Computed values

We ran r2SCAN+SOC on Ga4Al4Ti4CdLi3 (No. 42) (remark: doubtful: it includes the strain energy of another functional's geometry) and found that its mixing enthalpy with respect to Pmm2 CdTiAlGa and Pmm2 LiTiAlGa is 9.118 meV/atom.